Relaxed structures from a DFT study of the etch step *AlF + *O + HF(g) + H2O(g) → *AlF-F + *O-H + H2O(g) (HF splitting its H-F bond over AlF and O, with H2O as the proton's relay) on amorphous Al2O3 with 7.2 F per nm²

They can include metastable forms, forms that only their symmetry keeps from distorting, and reference structures, such as a clean host or a free molecule. Many lattices were held, and may come from another functional. Learned potentials proposed many of the starting structures, and made any amorphous part.

A slab (36 Al, 9 F, 9 H and 54 O atoms), relaxed in r2SCAN+rVV10 with the first 52 atoms held:
108
Lattice="10.3634 0 0 -0.0736 10.699 0 0 0 25" pbc="T T F"
H 0.559 4.656 6
H 9.607 0.713 6.199
H 5.632 10.403 6.731
O 0.467 5.129 6.829
O 9.748 10.666 6.761
H 9.216 6.821 7.071
O 5.081 10.394 7.52
H 5.85 3.325 7.611
H 1.074 0.032 7.696
O 8.667 6.339 7.703
O 9.895 2.857 7.856
O 7.309 9.059 7.923
O 7.394 1.112 8.008
O 5.21 2.731 8.013
O 2.407 3.369 8.13
Al 9.449 4.684 8.081
Al 1.776 5.05 8.104
O 2.843 6.349 8.106
Al 8.641 10.293 8.097
O 1.708 0.529 8.281
Al 1.059 2.227 8.485
Al 5.694 1.061 8.626
O 7.882 4.029 8.639
O 9.609 8.793 8.656
Al 8.473 2.212 8.85
Al 5.698 9.097 8.78
Al 8.071 7.672 8.858
O 3.776 9.044 9.201
Al 3.864 3.176 9.336
O 0.419 4.942 9.326
O 9.387 0.712 9.424
Al 3.141 7.388 9.432
O 4.031 1.361 9.509
O 6.329 7.542 9.528
Al 2.936 10.63 9.5
O 5.972 10.427 9.972
Al 6.879 4.149 10.114
O 0.801 2.328 10.245
O 5.134 4.168 10.174
Al 10.305 8.272 10.16
O 1.593 7.613 10.329
O 9.011 7.104 10.36
O 7.605 2.534 10.503
O 2.728 4.054 10.619
Al 0.226 0.58 10.739
O 4.096 6.629 10.674
Al 0.954 4.024 10.781
O 1.936 10.629 10.955
O 7.274 5.504 11.122
Al 5.875 6.843 11.183
O 9.971 9.604 11.252
Al 4.009 4.947 11.604
Al 8.891 5.915 11.674
Al 5.873 10.145 11.676
O 10.071 4.573 11.88
Al 1.988 7.25 12.048
Al 8.133 1.876 12.055
O 6.351 8.418 12.15
O 9.806 1.273 12.227
O 7.007 0.599 12.47
O 2.465 5.628 12.525
O 5.211 5.692 12.685
O 0.328 7.452 12.684
Al 2.606 10.447 12.689
O 4.457 10.613 12.659
Al 10.088 9.129 12.914
O 2.781 8.538 12.992
O 8.038 3.267 13.123
O 2.31 1.456 13.35
O 5.285 2.574 13.414
O 8.617 5.939 13.423
O 0.917 10.189 13.581
Al 0.448 1.206 13.744
Al 9.484 4.306 13.728
Al 7.041 8.565 13.837
Al 5.788 0.781 13.945
F 0.374 2.996 13.96
O 8.811 8.511 13.954
Al 3.642 2.351 14.073
Al 6.735 3.258 14.338
Al 2.201 5.209 14.259
Al 9.851 6.908 14.332
Al 5.044 5.878 14.428
O 0.494 5.409 14.499
O 3.276 3.931 14.569
O 6.604 10.038 14.65
O 5.938 7.454 14.75
Al 2.695 8.111 14.726
O 3.369 6.484 14.886
O 9.533 1.067 15.048
F 4.282 1.034 15.067
O 6.862 1.704 15.144
O 6.272 4.803 15.183
F 0.996 7.88 15.171
O 8.705 3.926 15.434
H 5.483 8.045 15.378
Al 7.915 0.346 15.696
F 3.561 9.151 15.67
F 8.906 6.563 15.875
Al 9.454 2.488 16.181
Al 7.718 5.237 16.25
F 8.083 9.688 16.699
F 0.566 2.827 16.842
H 7.267 7.671 17.119
F 8.373 1.554 17.162
O 6.836 6.798 17.213
F 7.762 4.555 17.785
H 6.888 6.551 18.147

A slab (36 Al, 9 F, 9 H and 54 O atoms), relaxed in r2SCAN+rVV10 with the first 52 atoms held:
108
Lattice="10.3634 0 0 -0.0736 10.699 0 0 0 25" pbc="T T F"
H 0.559 4.656 6
H 9.607 0.713 6.199
H 5.632 10.403 6.731
O 0.467 5.129 6.829
O 9.748 10.666 6.761
H 9.216 6.821 7.071
O 5.081 10.394 7.52
H 5.85 3.325 7.611
H 1.074 0.032 7.696
O 8.667 6.339 7.703
O 9.895 2.857 7.856
O 7.309 9.059 7.923
O 7.394 1.112 8.008
O 5.21 2.731 8.013
O 2.407 3.369 8.13
Al 9.449 4.684 8.081
Al 1.776 5.05 8.104
O 2.843 6.349 8.106
Al 8.641 10.293 8.097
O 1.708 0.529 8.281
Al 1.059 2.227 8.485
Al 5.694 1.061 8.626
O 7.882 4.029 8.639
O 9.609 8.793 8.656
Al 8.473 2.212 8.85
Al 5.698 9.097 8.78
Al 8.071 7.672 8.858
O 3.776 9.044 9.201
Al 3.864 3.176 9.336
O 0.419 4.942 9.326
O 9.387 0.712 9.424
Al 3.141 7.388 9.432
O 4.031 1.361 9.509
O 6.329 7.542 9.528
Al 2.936 10.63 9.5
O 5.972 10.427 9.972
Al 6.879 4.149 10.114
O 0.801 2.328 10.245
O 5.134 4.168 10.174
Al 10.305 8.272 10.16
O 1.593 7.613 10.329
O 9.011 7.104 10.36
O 7.605 2.534 10.503
O 2.728 4.054 10.619
Al 0.226 0.58 10.739
O 4.096 6.629 10.674
Al 0.954 4.024 10.781
O 1.936 10.629 10.955
O 7.274 5.504 11.122
Al 5.875 6.843 11.183
O 9.971 9.604 11.252
Al 4.009 4.947 11.604
Al 8.878 5.941 11.704
Al 5.891 10.089 11.683
O 10.072 4.598 11.891
Al 8.13 1.847 12.043
Al 1.993 7.235 12.04
O 9.809 1.272 12.233
O 6.336 8.376 12.217
O 7.007 0.569 12.464
O 2.487 5.621 12.531
O 5.215 5.719 12.643
O 0.315 7.436 12.654
Al 2.598 10.426 12.687
O 4.457 10.559 12.657
Al 10.081 9.131 12.902
O 2.773 8.529 12.975
O 8.044 3.248 13.104
O 2.29 1.43 13.332
O 5.206 2.509 13.306
O 8.62 5.919 13.506
O 0.901 10.18 13.589
Al 0.447 1.197 13.75
Al 9.532 4.3 13.711
Al 5.746 0.706 13.922
O 8.839 8.523 13.943
F 0.385 2.993 13.996
Al 7.056 8.473 13.966
Al 3.607 2.331 14.06
Al 6.63 3.189 14.19
Al 2.261 5.222 14.269
Al 9.949 6.951 14.338
Al 5.151 5.969 14.378
O 0.549 5.425 14.478
O 3.152 3.844 14.643
Al 2.756 8.134 14.717
O 6.591 9.996 14.669
O 3.472 6.516 14.846
O 6.486 7.062 14.845
O 6.145 4.647 15.008
F 4.281 1.036 15.058
O 9.531 1.148 15.081
O 6.846 1.686 15.055
F 1.06 7.865 15.144
O 8.694 4.092 15.383
Al 7.617 5.646 15.466
Al 7.89 0.356 15.644
F 3.4 9.317 15.646
F 9.028 6.735 15.851
Al 9.309 2.608 16.102
F 8.238 9.897 16.761
F 0.203 3.155 17.108
F 8.23 1.806 17.157
F 7.356 5.562 17.235
H 9.85 4.269 17.937
H 8.326 5.206 17.872
O 9.218 4.835 18.482
H 8.896 4.273 19.2

A slab (36 Al, 9 F, 9 H and 54 O atoms), relaxed in r2SCAN+rVV10 with the first 52 atoms held:
108
Lattice="10.3634 0 0 -0.0736 10.699 0 0 0 25" pbc="T T F"
H 0.559 4.656 6
H 9.607 0.713 6.199
H 5.632 10.403 6.731
O 0.467 5.129 6.829
O 9.748 10.666 6.761
H 9.216 6.821 7.071
O 5.081 10.394 7.52
H 5.85 3.325 7.611
H 1.074 0.032 7.696
O 8.667 6.339 7.703
O 9.895 2.857 7.856
O 7.309 9.059 7.923
O 7.394 1.112 8.008
O 5.21 2.731 8.013
O 2.407 3.369 8.13
Al 9.449 4.684 8.081
Al 1.776 5.05 8.104
O 2.843 6.349 8.106
Al 8.641 10.293 8.097
O 1.708 0.529 8.281
Al 1.059 2.227 8.485
Al 5.694 1.061 8.626
O 7.882 4.029 8.639
O 9.609 8.793 8.656
Al 8.473 2.212 8.85
Al 5.698 9.097 8.78
Al 8.071 7.672 8.858
O 3.776 9.044 9.201
Al 3.864 3.176 9.336
O 0.419 4.942 9.326
O 9.387 0.712 9.424
Al 3.141 7.388 9.432
O 4.031 1.361 9.509
O 6.329 7.542 9.528
Al 2.936 10.63 9.5
O 5.972 10.427 9.972
Al 6.879 4.149 10.114
O 0.801 2.328 10.245
O 5.134 4.168 10.174
Al 10.305 8.272 10.16
O 1.593 7.613 10.329
O 9.011 7.104 10.36
O 7.605 2.534 10.503
O 2.728 4.054 10.619
Al 0.226 0.58 10.739
O 4.096 6.629 10.674
Al 0.954 4.024 10.781
O 1.936 10.629 10.955
O 7.274 5.504 11.122
Al 5.875 6.843 11.183
O 9.971 9.604 11.252
Al 4.009 4.947 11.604
Al 8.879 5.941 11.705
Al 5.891 10.089 11.683
O 10.072 4.598 11.891
Al 8.13 1.847 12.043
Al 1.992 7.235 12.04
O 9.809 1.271 12.233
O 6.337 8.376 12.218
O 7.007 0.569 12.464
O 2.486 5.62 12.531
O 5.215 5.719 12.643
O 0.314 7.435 12.653
Al 2.598 10.426 12.687
O 4.457 10.559 12.657
Al 10.081 9.131 12.902
O 2.773 8.528 12.974
O 8.044 3.248 13.104
O 2.29 1.43 13.333
O 5.205 2.51 13.306
O 8.619 5.918 13.507
O 0.901 10.18 13.589
Al 0.447 1.197 13.75
Al 9.531 4.299 13.711
Al 5.746 0.706 13.921
O 8.839 8.523 13.943
F 0.386 2.994 13.995
Al 7.056 8.474 13.966
Al 3.607 2.33 14.06
Al 6.63 3.189 14.19
Al 2.261 5.221 14.269
Al 9.949 6.95 14.338
Al 5.151 5.969 14.378
O 0.549 5.425 14.479
O 3.15 3.843 14.645
Al 2.757 8.133 14.716
O 6.591 9.996 14.669
O 3.472 6.515 14.846
O 6.487 7.062 14.846
O 6.145 4.647 15.008
F 4.282 1.036 15.058
O 9.532 1.148 15.082
O 6.846 1.686 15.054
F 1.061 7.865 15.143
O 8.693 4.091 15.384
Al 7.617 5.646 15.466
Al 7.888 0.356 15.647
F 3.402 9.316 15.645
F 9.029 6.734 15.851
Al 9.305 2.606 16.105
F 8.236 9.891 16.76
F 0.192 3.154 17.118
F 8.226 1.796 17.155
F 7.356 5.563 17.235
H 9.85 4.275 17.938
H 8.332 5.218 17.871
O 9.231 4.861 18.477
H 8.919 4.328 19.22

A slab (36 Al, 9 F, 9 H and 54 O atoms), relaxed in r2SCAN+rVV10 with the first 52 atoms held:
108
Lattice="10.3634 0 0 -0.0736 10.699 0 0 0 25" pbc="T T F"
H 0.559 4.656 6
H 9.607 0.713 6.199
H 5.632 10.403 6.731
O 0.467 5.129 6.829
O 9.748 10.666 6.761
H 9.216 6.821 7.071
O 5.081 10.394 7.52
H 5.85 3.325 7.611
H 1.074 0.032 7.696
O 8.667 6.339 7.703
O 9.895 2.857 7.856
O 7.309 9.059 7.923
O 7.394 1.112 8.008
O 5.21 2.731 8.013
O 2.407 3.369 8.13
Al 9.449 4.684 8.081
Al 1.776 5.05 8.104
O 2.843 6.349 8.106
Al 8.641 10.293 8.097
O 1.708 0.529 8.281
Al 1.059 2.227 8.485
Al 5.694 1.061 8.626
O 7.882 4.029 8.639
O 9.609 8.793 8.656
Al 8.473 2.212 8.85
Al 5.698 9.097 8.78
Al 8.071 7.672 8.858
O 3.776 9.044 9.201
Al 3.864 3.176 9.336
O 0.419 4.942 9.326
O 9.387 0.712 9.424
Al 3.141 7.388 9.432
O 4.031 1.361 9.509
O 6.329 7.542 9.528
Al 2.936 10.63 9.5
O 5.972 10.427 9.972
Al 6.879 4.149 10.114
O 0.801 2.328 10.245
O 5.134 4.168 10.174
Al 10.305 8.272 10.16
O 1.593 7.613 10.329
O 9.011 7.104 10.36
O 7.605 2.534 10.503
O 2.728 4.054 10.619
Al 0.226 0.58 10.739
O 4.096 6.629 10.674
Al 0.954 4.024 10.781
O 1.936 10.629 10.955
O 7.274 5.504 11.122
Al 5.875 6.843 11.183
O 9.971 9.604 11.252
Al 4.009 4.947 11.604
Al 8.879 5.941 11.698
Al 5.901 10.097 11.688
O 10.066 4.604 11.877
Al 8.14 1.848 12.037
Al 1.99 7.242 12.042
O 9.809 1.257 12.234
O 6.344 8.374 12.205
O 7.02 0.573 12.483
O 2.484 5.629 12.525
O 5.221 5.705 12.643
O 0.317 7.45 12.66
Al 2.602 10.426 12.692
O 4.468 10.555 12.673
Al 10.088 9.141 12.905
O 2.773 8.535 12.973
O 8.058 3.237 13.111
O 2.311 1.433 13.337
O 5.253 2.469 13.34
O 8.631 5.937 13.493
O 0.902 10.196 13.596
Al 9.537 4.314 13.706
Al 0.458 1.217 13.754
Al 5.738 0.7 13.941
F 0.402 3.009 13.887
Al 7.059 8.431 13.937
O 8.845 8.552 13.965
Al 3.628 2.333 14.057
Al 6.678 3.165 14.217
Al 2.268 5.227 14.266
Al 9.957 6.952 14.346
Al 5.149 5.926 14.383
O 0.558 5.431 14.469
O 3.252 3.892 14.574
O 6.621 9.974 14.635
Al 2.769 8.134 14.718
O 3.479 6.518 14.848
O 6.485 7.034 14.825
O 6.156 4.611 15.034
F 4.285 1.049 15.089
O 9.51 1.185 15.079
F 1.07 7.873 15.145
O 6.844 1.684 15.158
O 8.733 4.098 15.385
Al 7.933 0.321 15.497
Al 7.629 5.642 15.522
F 3.433 9.331 15.614
F 9.018 6.752 15.854
Al 9.53 2.693 16.136
F 0.753 2.937 16.559
F 8.127 10.259 16.934
F 7.194 5.593 17.219
H 5.78 3.107 17.275
F 8.567 2.31 17.49
H 6.702 4.435 17.637
H 7.276 2.885 17.801
O 6.423 3.44 17.92

A slab (36 Al, 9 F, 9 H and 54 O atoms), relaxed in r2SCAN+rVV10 with the first 52 atoms held:
108
Lattice="10.3634 0 0 -0.0736 10.699 0 0 0 25" pbc="T T F"
H 0.559 4.656 6
H 9.607 0.713 6.199
H 5.632 10.403 6.731
O 0.467 5.129 6.829
O 9.748 10.666 6.761
H 9.216 6.821 7.071
O 5.081 10.394 7.52
H 5.85 3.325 7.611
H 1.074 0.032 7.696
O 8.667 6.339 7.703
O 9.895 2.857 7.856
O 7.309 9.059 7.923
O 7.394 1.112 8.008
O 5.21 2.731 8.013
O 2.407 3.369 8.13
Al 9.449 4.684 8.081
Al 1.776 5.05 8.104
O 2.843 6.349 8.106
Al 8.641 10.293 8.097
O 1.708 0.529 8.281
Al 1.059 2.227 8.485
Al 5.694 1.061 8.626
O 7.882 4.029 8.639
O 9.609 8.793 8.656
Al 8.473 2.212 8.85
Al 5.698 9.097 8.78
Al 8.071 7.672 8.858
O 3.776 9.044 9.201
Al 3.864 3.176 9.336
O 0.419 4.942 9.326
O 9.387 0.712 9.424
Al 3.141 7.388 9.432
O 4.031 1.361 9.509
O 6.329 7.542 9.528
Al 2.936 10.63 9.5
O 5.972 10.427 9.972
Al 6.879 4.149 10.114
O 0.801 2.328 10.245
O 5.134 4.168 10.174
Al 10.305 8.272 10.16
O 1.593 7.613 10.329
O 9.011 7.104 10.36
O 7.605 2.534 10.503
O 2.728 4.054 10.619
Al 0.226 0.58 10.739
O 4.096 6.629 10.674
Al 0.954 4.024 10.781
O 1.936 10.629 10.955
O 7.274 5.504 11.122
Al 5.875 6.843 11.183
O 9.971 9.604 11.252
Al 4.009 4.947 11.604
Al 8.88 5.931 11.699
Al 5.891 10.102 11.677
O 10.07 4.593 11.89
Al 2.005 7.246 12.049
Al 8.13 1.856 12.052
O 9.804 1.268 12.229
O 6.343 8.391 12.2
O 7.009 0.569 12.479
O 2.49 5.628 12.533
O 5.224 5.716 12.632
O 0.335 7.458 12.669
Al 2.597 10.437 12.681
O 4.459 10.56 12.653
Al 10.093 9.145 12.906
O 2.792 8.539 12.999
O 8.04 3.248 13.128
O 2.282 1.441 13.31
O 5.199 2.505 13.306
O 8.63 5.936 13.493
O 0.911 10.192 13.598
Al 0.44 1.211 13.748
Al 9.52 4.316 13.736
Al 5.739 0.707 13.923
Al 7.066 8.492 13.924
O 8.848 8.545 13.95
F 0.37 3.002 13.973
Al 3.597 2.325 14.053
Al 6.616 3.197 14.199
Al 2.259 5.211 14.273
Al 9.953 6.955 14.334
Al 5.163 5.965 14.363
O 0.551 5.437 14.479
O 3.164 3.841 14.625
Al 2.803 8.11 14.732
O 6.608 10 14.7
O 3.486 6.486 14.843
O 6.464 7.101 14.81
F 4.244 0.989 15.031
O 6.159 4.661 15.012
O 9.502 1.147 15.054
O 6.786 1.7 15.075
F 1.107 7.889 15.163
O 8.701 4.11 15.439
Al 7.609 5.648 15.555
Al 7.897 0.449 15.654
F 3.66 9.112 15.731
F 9.025 6.768 15.846
Al 9.411 2.64 16.143
H 5.608 8.475 16.787
F 8.076 9.92 16.838
F 0.512 2.907 16.857
F 8.281 1.755 17.108
F 7.071 5.984 17.177
H 7.078 8.962 17.219
H 6.632 7.325 17.355
O 6.309 8.313 17.449
